Computed values

Formula, System, Theory, Remark, Result
the gas-phase reaction MoCl5(C2H4) → MoCl5 + C2H4, -, ωB97M(2)//PBE0-D3(BJ), this method missed its lab check, enthalpy of bond dissociation at 298 K 27.6 kJ mol⁻¹
CH3O* dissociation to CH3* + O* at the (10-15) surface of ruthenium, -, harmonic transition-state theory on RPBE//rev-vdW-DF2, -, log10 of the forward rate coefficient in s⁻¹ at 200 °C -1.8; log10 of the forward rate coefficient in s⁻¹ at 300 °C 0.8; log10 of the forward rate coefficient in s⁻¹ at 400 °C 2.6; log10 of the reverse reaction rate per site in s⁻¹ at unit coverages and 300 °C -7.4
amorphous In-Ga-Zn oxide (In:Ga:Zn = 1:3:6), "Zn atom (neighbours O at 1.90, 1.92, 1.93 and 1.94 Å; nearest metal Zn at 2.89 Å; 4.36 Å from the defect) at an O vacancy holding two H (charge +1; as two H on metals; the missing O was bonded to 4 Zn; nearest metals Zn at 1.8 Å, Zn at 2.1 Å, Zn at 2.5 Å, Zn at 2.8 Å and Ga at 3.4 Å)", r2SCAN, a learned potential made the glass; the structure isn't a minimum in HSE06; the isotropic part lacks core polarization; this form is never the stable one in HSE06, isotropic HFCC of ⁶⁷Zn -49.2 MHz; smallest-magnitude principal component of the zinc-67 hyperfine interaction -36.6 MHz; ⁶⁷Zn hyperfine principal value (intermediate in magnitude) -43.0 MHz; principal ⁶⁷Zn HFCC (largest in magnitude) -68.0 MHz
non-crystalline Al2O3 with 7.2 surface OH groups per square nanometer, "reaction O-H* + MoCl5 → O-MoCl4* + HCl at a full inhibitor layer of trichloro(propyl)silane (bound by Si(nPr)Cl3 + H* → SiC3H7Cl2* + HCl; 2.7 per nm²), 1.11 nm² of surface per supercell", r2SCAN+rVV10, not checked against measurements; one patch of a glass that a learned potential made; the slab has a lower form, "E_TS relative to the separated reactants 0.57 eV; reaction barrier from the adsorbed state 1.40 eV; change in transition-state energy due to the inhibitor (inhibited − uninhibited, most favorable site on each) 1.88 eV; reaction energy before product desorption, relative to the separated reactants 0.00 eV; energy of the separated products relative to the separated reactants -0.26 eV"